Calculated properties

Cu3AsS4 (110) surface (P-43m, no. 215) / r2SCAN (remark: on the CuS side of (110), O next to Cu, H to S) / r2SCAN activation energy for H2O dissociation from the gas phase: 0.82 eV / r2SCAN activation energy for dissociation of adsorbed H2O: 1.33 eV / energy of the H2O dissociation transition state with the r2SCAN functional: 0.823 eV / r2SCAN energy of H2O fragments coadsorbed on neighboring sites: 0.76 eV
Hf3SiC (Cmcm), (130) surface / the study of a molecule's splitting in DFT (r2SCAN, on a path from the gas that only a learned potential relaxed) (remark: on (130)) / r2SCAN activation energy for H2O dissociation from the gas phase: 0.00 eV
PdBaGe3 (I4mm, no. 107) / r2SCAN / average volume per atom: 21.8 Å³ per atom
ordered Bi2Te1.5Se1.5 (R3m, no. 160), start: r²SCAN / G₀W₀@r2SCAN / smallest direct energy gap from single-shot GW with r²SCAN orbitals and eigenvalues: 0.68 eV / energy of the minimum direct gap above E_g in r²SCAN-based G₀W₀: 0.00 eV
SnBiSe2Br (Pnma, no. 62) / HSE06 / calculated smallest direct gap: 1.43 eV / calculated electronic band gap E_g with SOC included: 0.85 eV
HfSeI (001) surface (Pmmn, no. 59) / r2SCAN / specific surface energy: 0.03 J/m2
Ca2Ge3O8 (C2/m, no. 12) / r2SCAN / self-trapped hole level depth: 2.05 eV / self-trapped hole (STH) binding energy: 0.813 eV
NiTeO4 (P21/c) / HSE06 / calculated smallest direct gap: 2.83 eV / theoretical density: 6.32 g/cm³ / energy above the convex hull of competing phases: -58 meV/atom
GaPd2Te (110) surface (Pmc2_1, no. 26) / RPBE (remark: on (110), next to Ga and Pd, at a higher saddle than the lowest, with the bond at 1.81 Å) / RPBE transition-state energy for O2 dissociation: 0.27 eV
Mo4O11 (P21/c) / r2SCAN / theoretical density: 4.14 g/cm³ / energy above the convex hull of competing phases: -5 meV/atom / cohesive energy: 5.70 eV atom⁻¹ / total density of states (TDOS) at E_F: 0.11 per eV per atom
ZrBaN2 (P4/nmm, no. 129) / r2SCAN, with the LDA for the positron / bulk positron lifetime: 175 ps
3C-SiC (F-43m) / r2SCAN / net spin moment: 0.00 μB/atom
IrFe3Hf2 (10-10) surface (P6_3/mmc, no. 194) / RPBE / adsorption energy of intact H2O (RPBE): -0.70 eV
ordered AlSb0.5P0.5 (I-42d, no. 122), Ni at an interstitial site (Ni_i) / the study of a defect (r2SCAN, against HSE06's band edges) / defect formation energy (DFE) with E_F at the center of the band gap, under defect-favoring growth conditions: 1.77 eV / interstitial formation energy at mid-gap (elemental reference): 0.96 eV
CdAlSbS (R3m), (01-15) surface / r2SCAN (remark: may be polar) / specific surface energy: 0.67 J/m2
Au4Al (I4/m) / RPBE (remark: +0.24 eV and +0.34 eV on other faces) / RPBE ΔE_ads(*H): 0.12 eV